DFT (PBEsol) run on MnAu2Ag [I-4m2] finished: formation energy from the elements = 0.00 eV per atom
DFT (PBEsol) run on rhombohedral In6AuAg2Ni3Pd3 [#146] finished: formation energy from the elements = -0.24 eV per atom
BEEF-vdW run on rhombohedral Sc2Au4ZnGa intermetallic [#166] (remark: doubtful: it includes the strain energy of another functional's geometry) finished: formation energy from the elements = -0.56 eV per atom
HSE06 hybrid DFT run on monoclinic CaMnCl4 (calcium manganese chloride) [#10] (remark: doubtful: it includes the strain energy of another functional's geometry) finished: formation energy from the elements = -2.04 eV per atom